Simulation summary

Within SevenNet-l3i5 (machine-learned potential), rhombohedral CdHg3Zn3Te7 (cadmium mercury zinc telluride) (R3m, no. 160) is found to have a shear modulus (VRH average) of 14.37 GPa, a Young's modulus (Voigt–Reuss–Hill average) of 38.13 GPa, an elastic constant C11 of 59.36 GPa, an elastic constant C12 of 26.44 GPa, an elastic constant C13 of 22.46 GPa and an elastic constant C33 of 68.07 GPa.
Within SevenNet-l3i5+D3(BJ) (machine-learned potential), trigonal CsCuIrCl6 (cesium copper iridium chloride) (P312, no. 149) is found to have a shear modulus (VRH average) of 5.49 GPa, a Young's modulus (Voigt–Reuss–Hill average) of 15.21 GPa, an elastic constant C11 of 32.72 GPa, an elastic constant C12 of 20.39 GPa, an elastic constant C13 of 16.37 GPa and an elastic constant C33 of 28.95 GPa.
tetragonal SbICl6 (P-421m, no. 113) was studied in SevenNet-l3i5+D3(BJ) (machine-learned potential), where its shear modulus (VRH average) equals 2.19 GPa, its Young's modulus (Voigt–Reuss–Hill average) equals 5.98 GPa, its elastic constant C11 equals 8.18 GPa, its elastic constant C12 equals 5.23 GPa, its elastic constant C13 equals 6.12 GPa and its elastic constant C33 equals 18.97 GPa.
CuCdF5 (C2/m) was studied in SevenNet-0 (machine-learned potential), where its shear modulus (VRH average) equals 21.33 GPa, its Young's modulus (Voigt–Reuss–Hill average) equals 53.24 GPa, its Hill-averaged Poisson ratio equals 0.248, its aggregate compressional wave velocity VP equals 3.708 km/s, its transverse elastic wave velocity in the polycrystal equals 2.147 km/s and its Debye temperature derived from elastic moduli equals 295.1 K.
monoclinic InAl2PSb2 (Cm, no. 8) was studied in PET-OMat-S (machine-learned potential), where its shear modulus (VRH average) equals 27.66 GPa, its Young's modulus (Voigt–Reuss–Hill average) equals 70.56 GPa, its Hill-averaged Poisson ratio equals 0.275, its empirical Vickers hardness estimate equals 4.177 GPa, its aggregate compressional wave velocity VP equals 4.550 km/s and its transverse elastic wave velocity in the polycrystal equals 2.533 km/s.
Within PET-OMat-S (machine-learned potential), tetragonal intermetallic Nb7Cu (I4/mmm, no. 139) is found to have a shear modulus (VRH average) of 23.87 GPa, a Young's modulus (Voigt–Reuss–Hill average) of 68.20 GPa, an elastic constant C11 of 202.7 GPa, an elastic constant C12 of 151.9 GPa, an elastic constant C13 of 130.3 GPa and an elastic constant C33 of 206.8 GPa.
Within r2SCAN, tetragonal Mn2Ti2CSi2 (I4/mmm, no. 139) (cell parameters taken from Mn2Zr2CSi2) (remark: doubtful) is found to have a shear modulus (VRH average) of 78.48 GPa, a Young's modulus (Voigt–Reuss–Hill average) of 189.3 GPa, an elastic constant C11 of 274.4 GPa, an elastic constant C12 of 67.36 GPa, an elastic constant C13 of 24.01 GPa and an elastic constant C33 of 206.1 GPa.
hexagonal NiWP2 (nickel tungsten phosphide) (P63/mmc, no. 194) was studied in PET-OMat-S (machine-learned potential), where its shear modulus (VRH average) equals 97.05 GPa, its Young's modulus (Voigt–Reuss–Hill average) equals 242.8 GPa, its elastic constant C11 equals 262.9 GPa, its elastic constant C12 equals 70.49 GPa, its elastic constant C13 equals 131.2 GPa and its elastic constant C33 equals 289.1 GPa.